DFT results

| compound | symmetry | method | result | lab value |
|---|---|---|---|---|
| Pt15GeB16 | Cm | DFT-r2SCAN | D_calc 14.05 g/cm3; formation energy ΔEcp relative to the most competing phases 81 meV/atom; cohesive energy 6.01 eV/atom; DOS(EF) 0.19 per eV per atom | - |
| Cu2CdS2 | P-3m1 | r2SCAN+rVV10 | D_calc 6.15 g/cm3; formation energy ΔEcp relative to the most competing phases 70 meV/atom; cohesive energy 3.52 eV/atom | - |
| Nb4AlGeC2 | P-6m2 | DFT-r2SCAN | D_calc 7.11 g/cm3; formation energy ΔEcp relative to the most competing phases 46 meV/atom; cohesive energy 6.64 eV/atom; DOS(EF) 0.30 per eV per atom | - |
| Ba3Y2WO9 | Immm | DFT-r2SCAN | D_calc 6.54 g/cm3; formation energy ΔEcp relative to the most competing phases 13 meV/atom; cohesive energy 6.45 eV/atom | - |
| LaAl12 | I4/mmm | DFT-r2SCAN | D_calc 3.34 g/cm3; formation energy ΔEcp relative to the most competing phases 22 meV/atom; cohesive energy 3.75 eV/atom; DOS(EF) 0.41 per eV per atom | - |
| Pd7Cu | Fm-3m | DFT-PBEsol | D_calc 11.82 g/cm3; formation energy ΔEcp relative to the most competing phases -1 meV/atom; DOS(EF) 1.80 per eV per atom | - |
| Ba3Fe2O6 | I4/mmm | DFT-r2SCAN | D_calc 6.02 g/cm3; formation energy ΔEcp relative to the most competing phases -17 meV/atom; cohesive energy 5.39 eV/atom | - |
| W2N | P63/mmc | r2SCAN+rVV10 | D_calc 17.55 g/cm3; formation energy ΔEcp relative to the most competing phases 55 meV/atom; cohesive energy 7.50 eV/atom; DOS(EF) 0.53 per eV per atom | W2N (cubic, Fm-3m): density = 17.7 g/cm³ |